First-principles data

Crystal & Case & Functional & Remark & Result \\
\hline
an extra Zn atom in amorphous WN & relaxed from the largest voids, mean over sites & r2SCAN & this method missed its lab check; a learned potential made the glass; the glass settled further at some sites; other atoms move most in some hops; some hops don't start from their lowest state; single hops understate the barrier to diffusion & single-hop diffusion barrier, easiest hop 1.23 eV; E_sol at the saddle point of the easiest hop, referenced to bulk Zn 2.22 eV \\
interstitially incorporated Ti in amorphous WN & relaxation started from the biggest holes in the network, averaged over sites & PBEsol on r²SCAN geometries & the same calculation in r2SCAN missed its lab check; a learned potential made the glass; single hops understate the barrier to diffusion & single-hop diffusion barrier, easiest hop 1.54 eV; E_sol at the saddle point of the easiest hop, referenced to bulk Ti -1.08 eV \\
an extra Ir atom in amorphous Ti35Al15N50 & relaxed from the largest voids, mean over sites & PBEsol on r²SCAN geometries & the same calculation in r2SCAN missed its lab check; a learned potential made the glass; single hops understate the barrier to diffusion & single-hop diffusion barrier, easiest hop 1.65 eV; E_sol at the saddle point of the easiest hop, referenced to bulk Ir 2.44 eV \\
an extra V atom in amorphous TiN & relaxed from the largest voids, mean over sites & PBEsol on r²SCAN geometries & the same calculation in r2SCAN missed its lab check; a learned potential made the glass; the electronic state varies in some hops; single hops understate the barrier to diffusion & single-hop diffusion barrier, easiest hop 1.91 eV; E_sol at the saddle point of the easiest hop, referenced to bulk V 1.27 eV \\
interstitially incorporated Cu in amorphous WSi2 & relaxation started from the biggest holes in the network, averaged over sites & r2SCAN & this method missed its lab check; a learned potential made the glass; other atoms move most in some hops; some hops don't start from their lowest state; single hops understate the barrier to diffusion & single-hop diffusion barrier, easiest hop 0.74 eV; E_sol at the saddle point of the easiest hop, referenced to bulk Cu 0.77 eV \\
an extra Mg atom in amorphous TaN & relaxed from the largest voids, mean over sites & RPBE on r²SCAN geometries & the same calculation in r2SCAN missed its lab check; a learned potential made the glass; the glass settled further at some sites; some hops end in hardly any well; single hops understate the barrier to diffusion & single-hop diffusion barrier, easiest hop 1.59 eV; E_sol at the saddle point of the easiest hop, referenced to bulk Mg 2.06 eV \\
interstitially incorporated Ir in amorphous Pd80Si20 & relaxation started from the biggest holes in the network, averaged over sites & r2SCAN & this method missed its lab check; a learned potential made the glass; some hops end in hardly any well; single hops understate the barrier to diffusion & single-hop diffusion barrier, easiest hop 1.08 eV \\
an extra Cu atom in amorphous Ru50Ta50 & relaxed from the largest voids, mean over sites & r2SCAN & this method missed its lab check; a learned potential made the glass; single hops understate the barrier to diffusion & single-hop diffusion barrier, easiest hop 1.16 eV \\
an extra Ti atom in amorphous Ta4N & relaxed from the largest voids, mean over sites & RPBE on r²SCAN geometries & the same calculation in r2SCAN missed its lab check; a learned potential made the glass; single hops understate the barrier to diffusion & single-hop diffusion barrier, easiest hop 2.06 eV; E_sol at the saddle point of the easiest hop, referenced to bulk Ti 1.89 eV \\
interstitially incorporated Ge in amorphous TaN & relaxation started from the biggest holes in the network, averaged over sites & r2SCAN & this method missed its lab check; a learned potential made the glass; the glass settled further at some sites; some hops don't start from their lowest state; single hops understate the barrier to diffusion & single-hop diffusion barrier, easiest hop 2.77 eV; E_sol at the saddle point of the easiest hop, referenced to bulk Ge 4.16 eV \\
interstitially incorporated Ru in amorphous Ru37Ta37N26 & relaxation started from the biggest holes in the network, averaged over sites & RPBE on r²SCAN geometries & the same calculation in r2SCAN missed its lab check; a learned potential made the glass; single hops understate the barrier to diffusion & single-hop diffusion barrier, easiest hop 1.34 eV; E_sol at the saddle point of the easiest hop, referenced to bulk Ru 2.41 eV \\
interstitially incorporated Ta in amorphous Ta36Si14N50 & relaxation started from the biggest holes in the network, averaged over sites & r2SCAN & this method missed its lab check; a learned potential made the glass; the glass settled further at some sites; other atoms move most in some hops; single hops understate the barrier to diffusion & single-hop diffusion barrier, easiest hop 2.14 eV; E_sol at the saddle point of the easiest hop, referenced to bulk Ta 1.77 eV \\
interstitially incorporated Al in amorphous Ta50N32O18 & relaxation started from the biggest holes in the network, averaged over sites & PBEsol on r²SCAN geometries & the same calculation in r2SCAN missed its lab check; a learned potential made the glass; the glass settled further at some sites; single hops understate the barrier to diffusion & single-hop diffusion barrier, easiest hop 0.92 eV; E_sol at the saddle point of the easiest hop, referenced to bulk Al 0.69 eV \\
interstitially incorporated Na in amorphous Ta50C25N25 & relaxation started from the biggest holes in the network, averaged over sites & r2SCAN & this method missed its lab check; a learned potential made the glass; some hops end in hardly any well; the glass settled further at some sites; other atoms move most in some hops; single hops understate the barrier to diffusion & single-hop diffusion barrier, easiest hop 1.80 eV; E_sol at the saddle point of the easiest hop, referenced to bulk Na 3.08 eV \\
interstitially incorporated Li in amorphous Ti42C17N41 & relaxation started from the biggest holes in the network, averaged over sites & RPBE on r²SCAN geometries & the same calculation in r2SCAN missed its lab check; a learned potential made the glass; other atoms move most in some hops; single hops understate the barrier to diffusion & single-hop diffusion barrier, easiest hop 0.54 eV; E_sol at the saddle point of the easiest hop, referenced to bulk Li -0.35 eV \\
an extra Ti atom in amorphous W2C & relaxed from the largest voids, mean over sites & r2SCAN & this method missed its lab check; a learned potential made the glass; the glass settled further at some sites; other atoms move most in some hops; some hops end in hardly any well; single hops understate the barrier to diffusion & single-hop diffusion barrier, easiest hop 3.21 eV; E_sol at the saddle point of the easiest hop, referenced to bulk Ti 2.31 eV \\
interstitially incorporated Ru in amorphous W50Si20N30 & relaxation started from the biggest holes in the network, averaged over sites & PBEsol on r²SCAN geometries & the same calculation in r2SCAN missed its lab check; a learned potential made the glass; single hops understate the barrier to diffusion & single-hop diffusion barrier, easiest hop 1.43 eV; E_sol at the saddle point of the easiest hop, referenced to bulk Ru 1.56 eV \\
interstitially incorporated Mo in amorphous Ta75Si25 & relaxation started from the biggest holes in the network, averaged over sites & r2SCAN & this method missed its lab check; a learned potential made the glass; single hops understate the barrier to diffusion & single-hop diffusion barrier, easiest hop 1.34 eV; E_sol at the saddle point of the easiest hop, referenced to bulk Mo 2.52 eV \\
an extra Ti atom in amorphous W4N & relaxed from the largest voids, mean over sites & RPBE on r²SCAN geometries & the same calculation in r2SCAN missed its lab check; a learned potential made the glass; other atoms move most in some hops; some hops don't start from their lowest state; some hops end in hardly any well; the glass settled further at some sites; single hops understate the barrier to diffusion & single-hop diffusion barrier, easiest hop 1.74 eV; E_sol at the saddle point of the easiest hop, referenced to bulk Ti 1.59 eV \\
an extra Nb atom in amorphous WN & relaxed from the largest voids, mean over sites & RPBE on r²SCAN geometries & the same calculation in r2SCAN missed its lab check; a learned potential made the glass; single hops understate the barrier to diffusion & single-hop diffusion barrier, easiest hop 1.29 eV; E_sol at the saddle point of the easiest hop, referenced to bulk Nb 0.62 eV \\
interstitially incorporated Al in amorphous Ru50Ti50 & relaxation started from the biggest holes in the network, averaged over sites & r2SCAN & this method missed its lab check; a learned potential made the glass; other atoms move most in some hops; some hops don't start from their lowest state; the glass settled further at some sites; single hops understate the barrier to diffusion & single-hop diffusion barrier, easiest hop 1.43 eV \\
interstitially incorporated Mo in amorphous Ir45Ta55 & relaxation started from the biggest holes in the network, averaged over sites & RPBE on r²SCAN geometries & the same calculation in r2SCAN missed its lab check; a learned potential made the glass; single hops understate the barrier to diffusion & single-hop diffusion barrier, easiest hop 1.46 eV \\
interstitially incorporated Y in amorphous Ti37Al27C36 & relaxation started from the biggest holes in the network, averaged over sites & PBEsol on r²SCAN geometries & the same calculation in r2SCAN missed its lab check; a learned potential made the glass; some hops don't start from their lowest state; single hops understate the barrier to diffusion & single-hop diffusion barrier, easiest hop 1.79 eV; E_sol at the saddle point of the easiest hop, referenced to bulk Y 1.39 eV \\
interstitially incorporated Ir in amorphous Ti37Al27C36 & relaxation started from the biggest holes in the network, averaged over sites & RPBE on r²SCAN geometries & the same calculation in r2SCAN missed its lab check; a learned potential made the glass; single hops understate the barrier to diffusion & single-hop diffusion barrier, easiest hop 0.81 eV; E_sol at the saddle point of the easiest hop, referenced to bulk Ir -0.55 eV \\